Computed values

WC predicts that PtRhCu2 (space group Fm-3m) has a net spin moment of 0.16 μB per atom.
r²SCAN+D3(BJ) predicts that MoVS2Se2 (space group P-6m2) has a net spin moment of 0.16 μB per atom.
DFT (r2SCAN) predicts that TiAl (space group Fd-3m) has a net spin moment of 0.71 μB per atom.
hybrid DFT (HSE06) predicts that NaPVO4 (space group I-4) (on the lattice of NaBVO4) has a net spin moment of 0.43 μB per atom.